First-principles data

Task: estimate the TASK on r2SCAN geometries result for heavily Ga-doped 4H-SiC (P6_3mc) with 6.25% substitution on the C sublattice (3.0×10²¹ cm⁻³) (periodic array of neutral dopants, site beside 4 Si (hexagonal), at the undoped r2SCAN lattice, site symmetry 3m, no spin-orbit coupling) (remark: not checked against measurements; another form is close in energy, and other methods may prefer it).
Answer: band velocity relative to the undoped band's (corrected for the array's band folding, valence band, at the level that one hole per dopant would reach) 0.76, fraction of spectral weight preserved in the unfolded valence band at the energy that one hole per impurity atom would reach 63 %, share of the band on Ga (valence band, at the level that one hole per dopant would reach) 0.5 % and share of the band on the replaced atom before doping (valence band, at the level that one hole per dopant would reach) 4.6 %

Task: estimate the HSE06 on r2SCAN geometries result for SnO2 (P42/mnm) with Ta on 4.17% of the Sn sites (1.1×10²¹ cm⁻³) (periodic array of neutral dopants, at the undoped r2SCAN lattice, no spin-orbit coupling) (remark: not checked against measurements).
Answer: ratio of doped to pristine band group velocity at the Fermi level, with supercell folding corrected for 0.98, band-unfolding weight on the Fermi surface 97 %, Ta-projected weight of the band at E$_F$ 0.6 % and pre-doping band weight on the replaced atom at E$_F$ 2.3 %

Q: What does r2SCAN give for zirconium-doped SnO$_2$ (space group P42/mnm) with 6.25% of the tin substituted (1.7×10²¹ dopant atoms/cm³) (periodic array of neutral dopants, at the undoped r2SCAN lattice, no spin-orbit coupling) (remark: not checked against measurements)?
A: The doped-to-undoped conduction band velocity ratio at the filling level for one electron per dopant, corrected for supercell band folding is 0.98, the fraction of spectral weight remaining in the unfolded conduction band at the one-electron-per-dopant filling level is 92 %, the fraction of conduction-band weight on zirconium at the level one electron per dopant would fill to is 1.0 % and the projection of the pristine host conduction band onto the atom the dopant replaces, at the Fermi energy assuming one electron per dopant is 3.2 %.

Task: estimate the TASK on r2SCAN geometries result for SiGe (F-43m) at a substitutional Ga doping level of 8.7×10²⁰ cm⁻³ (Si-site dopant fraction x = 3.7%) (ordered alloy, periodic array of neutral dopants, at the undoped r2SCAN lattice, no spin-orbit coupling) (remark: not checked against measurements).
Answer: ratio of doped to pristine band group velocity at the Fermi level, with supercell folding corrected for 1, band-unfolding weight on the Fermi surface 92 %, Ga-projected weight of the band at E$_F$ 5.2 % and pre-doping band weight on the replaced atom at E$_F$ 1.5 %